Q: What does HSE12 give for ordered HgSe0.75S0.25 in #9 (remark: doubtful: it includes the strain energy of another functional's geometry)?
A: The energy relative to the Pm ordering is 0.899 meV atom⁻¹.

Q: What does PET-OMat-S (machine-learned potential) give for ordered ZnS0.5Se0.5 in #8?
A: The energy relative to the Pm ordering is 1.680 meV atom⁻¹.

Task: estimate the PBEsol+U result for ordered Mg0.5Zn0.5O in #8 (remark: doubtful: it includes the strain energy of another functional's geometry).
Answer: energy relative to the Pm ordering 0.786 meV atom⁻¹

Q: What does DFT (r2SCAN) give for ordered MoSe1.5Te0.5 in #8 (remark: doubtful: it includes the strain energy of another functional's geometry)?
A: The energy relative to the Pm ordering is 25.88 meV atom⁻¹.

Q: What does DFT (PBEsol) give for AcLaTl2Te3Se in P1?
A: The energy relative to the Pm ordering is -2.987 meV atom⁻¹.

Task: estimate the hybrid DFT (HSE06) result for PdPt3Si4 in Cc (remark: doubtful: it includes the strain energy of another functional's geometry).
Answer: energy relative to the Pm ordering -1.740 meV atom⁻¹

Task: estimate the PET-OMAD-S (machine-learned potential) result for In3GaTeSe2S in Cm (Cm order with 50% unlike pairs) (remark: doubtful: it includes the strain energy of another functional's geometry).
Answer: energy relative to the Pm ordering 4.620 meV atom⁻¹

Task: estimate the optB88-vdW result for Ba2Pd2SeS3 in #2 (remark: doubtful: it includes the strain energy of another functional's geometry).
Answer: energy relative to the Pm ordering -2.800 meV atom⁻¹

Q: What does DFT (PBEsol) give for Co3RuNi4Si4 in #2?
A: The energy relative to the Pm ordering is -1.576 meV atom⁻¹.

Q: What does hybrid DFT (HSE06) give for Fe4Co4SiGe3 in #8 (remark: doubtful: it includes the strain energy of another functional's geometry)?
A: The energy relative to the Pm ordering is -6.041 meV atom⁻¹.

Task: estimate the DFT (PBEsol) result for BaSrH2Br4 in #1 (P1 order with 50% unlike pairs).
Answer: energy relative to the Pm ordering 4.742 meV atom⁻¹

Task: estimate the WC result for Na2MgZrSeS3 in #1 (remark: doubtful: it includes the strain energy of another functional's geometry).
Answer: energy relative to the Pm ordering -4.062 meV atom⁻¹

Q: What does PBE0 give for InAl2GaP3Sb in #46 (remark: doubtful: it includes the strain energy of another functional's geometry)?
A: The energy relative to the Pm ordering is -5.301 meV atom⁻¹.

Task: estimate the HISS result for Pb3GeSe4 in #6 (P1 order) (remark: doubtful: it includes the strain energy of another functional's geometry).
Answer: energy relative to the Pm ordering -0.029 meV atom⁻¹

Q: What does B3LYP give for ordered InTe0.25S0.75 in #12 (Cm order with 50% unlike pairs) (remark: doubtful: it includes the strain energy of another functional's geometry)?
A: The energy relative to the Pm ordering is -10.58 meV atom⁻¹.

Task: estimate the MS-B86bl result for Na2Sb2SeS3 in C2/m (remark: doubtful: it includes the strain energy of another functional's geometry).
Answer: energy relative to the Pm ordering -2.549 meV atom⁻¹

Task: estimate the LAK result for PdPtNi2Si4 in #1 (P1 order with 67% unlike pairs) (remark: doubtful: it includes the strain energy of another functional's geometry).
Answer: energy relative to the Pm ordering -2.366 meV atom⁻¹

Q: What does DFT (PBEsol) give for TlInSn2Bi2 in #7?
A: The energy relative to the Pm ordering is -0.148 meV atom⁻¹.

Q: What does GFN1-xTB (tight binding) give for In4N3P in #9?
A: The energy relative to the Pm ordering is 0.931 meV atom⁻¹.

Task: estimate the hybrid DFT (HSE06) result for Sc3RhGaAl2SnGe in #46 (remark: doubtful: it includes the strain energy of another functional's geometry).
Answer: energy relative to the Pm ordering 1.877 meV atom⁻¹

Q: What does r²SCAN+SOC give for Li2C2N2SeS in P1 (P1 order with 56% unlike pairs) (remark: doubtful: it includes the strain energy of another functional's geometry)?
A: The energy relative to the Pm ordering is -0.294 meV atom⁻¹.

Q: What does SCAN+rVV10 give for Ba2Zn2Se3S in #1 (remark: doubtful: it includes the strain energy of another functional's geometry)?
A: The energy relative to the Pm ordering is 1.786 meV atom⁻¹.

Q: What does PBEsol+D3(BJ) give for CsTlIn2ICl3 in P1 (P1 order with 45% unlike pairs) (remark: doubtful: it includes the strain energy of another functional's geometry)?
A: The energy relative to the Pm ordering is -31.88 meV atom⁻¹.

Q: What does r²SCAN+rVV10+SOC give for Ba2SrCaSe3S in #1 (remark: doubtful: it includes the strain energy of another functional's geometry)?
A: The energy relative to the Pm ordering is 2.495 meV atom⁻¹.

Task: estimate the hybrid DFT (HSE06) result for La2Fe2SiGe3 in #8 (remark: doubtful: it includes the strain energy of another functional's geometry).
Answer: energy relative to the Pm ordering 35.09 meV atom⁻¹

Q: What does DFT-LDA give for InBiSb2S3Te3 in #8 (Cm order with 100% unlike pairs) (remark: doubtful: it includes the strain energy of another functional's geometry)?
A: The energy relative to the Pm ordering is -3.212 meV atom⁻¹.

Q: What does PET-OMat-S (machine-learned potential) give for Zr4Pt2NiPd in #1 (P1 order with 56% unlike pairs)?
A: The energy relative to the Pm ordering is -1.726 meV atom⁻¹.

Task: estimate the B3LYP result for ordered Hf0.75Zr0.25O2 in #2 (remark: doubtful: it includes the strain energy of another functional's geometry).
Answer: energy relative to the Pm ordering -0.197 meV atom⁻¹

Q: What does hybrid DFT (HSE06) give for Cs4Pd2Te3Se in Cmc21 (Cm order with 50% unlike pairs)?
A: The energy relative to the Pm ordering is 2.393 meV atom⁻¹.

Task: estimate the DFT-LDA result for ZnInGaSnN4 in #39 (Cm order with 100% unlike pairs) (remark: doubtful: it includes the strain energy of another functional's geometry).
Answer: energy relative to the Pm ordering -42.25 meV atom⁻¹

Q: What does PET-MAD-S 1.6 (machine-learned potential) give for AlInGa2PSb3 in #1 (P1 order with 50% unlike pairs)?
A: The energy relative to the Pm ordering is -1.871 meV atom⁻¹.

Q: What does PBEsol+D3 give for Ga4TeSe3 in R3m (remark: doubtful: it includes the strain energy of another functional's geometry)?
A: The energy relative to the Pm ordering is -5.088 meV atom⁻¹.